{"formula": "HfAgZn", "sg": "P4/nmm, #129", "xc": "r2SCAN", "nearest neighbours (Ag–Zn) [Å]": 2.67, "nearest neighbours (Hf–Zn) [Å]": 2.93}
{"formula": "SrZn6Al4", "sg": "P-6m2, #187", "xc": "r2SCAN", "nearest neighbours (Zn–Al) [Å]": 2.58, "nearest neighbours (Sr–Zn) [Å]": 3.37}
{"formula": "K3Ho2YSe6", "sg": "C2/m, #12", "xc": "r²SCAN+rVV10", "nearest neighbours (Ho–Se) [Å]": 2.86, "nearest neighbours (Y–Se) [Å]": 2.87, "nearest neighbours (K–Se) [Å]": 3.26}
{"formula": "ZrIrP", "sg": "P2_1/m, #11", "xc": "r2SCAN", "nearest neighbours (Ir–P) [Å]": 2.38, "nearest neighbours (Zr–P) [Å]": 2.66}
{"formula": "CsRb2Tl3Br6", "sg": "C2/m, #12", "xc": "r²SCAN+rVV10", "nearest neighbours (Tl–Br) [Å]": 3.25, "nearest neighbours (Rb–Br) [Å]": 3.40, "nearest neighbours (Cs–Br) [Å]": 3.51}
{"formula": "Sr2HfIrO6", "sg": "Fm-3m, #225", "xc": "r2SCAN", "nearest neighbours (Ir–O) [Å]": 1.98, "nearest neighbours (Hf–O) [Å]": 2.04, "nearest neighbours (Sr–O) [Å]": 2.85}
{"formula": "LiAgPbCl6", "sg": "P-31c, #163", "xc": "r²SCAN+rVV10", "nearest neighbours (Li–Cl) [Å]": 2.54, "nearest neighbours (Pb–Cl) [Å]": 2.57, "nearest neighbours (Ag–Cl) [Å]": 2.69}
{"formula": "Pd2IrO6", "sg": "Pnnm, #58", "xc": "r2SCAN", "nearest neighbours (Ir–O) [Å]": 1.93, "nearest neighbours (Pd–O) [Å]": 2.00}
{"formula": "LaMg4Ga3", "sg": "P4/mmm", "xc": "r2SCAN", "nearest neighbours (Ga–Ga) [Å]": 2.41, "nearest neighbours (Mg–Ga) [Å]": 2.75, "nearest neighbours (La–Ga) [Å]": 3.41}
{"formula": "Li4CrW2SbO12", "sg": "P1, #1", "xc": "r²SCAN+U", "nearest neighbours (W–O) [Å]": 1.87, "nearest neighbours (Li–O) [Å]": 1.93, "nearest neighbours (Sb–O) [Å]": 1.94, "nearest neighbours (Cr–O) [Å]": 1.96}
{"formula": "Sc2O(TeO3)2", "sg": "C2/c, #15", "xc": "r2SCAN", "nearest neighbours (Te–O) [Å]": 1.87, "nearest neighbours (Sc–O) [Å]": 2.03}
{"formula": "AlTa2Te4", "sg": "P2_1/c, #14", "xc": "r²SCAN+rVV10", "nearest neighbours (Al–Te) [Å]": 2.72, "nearest neighbours (Ta–Te) [Å]": 2.81}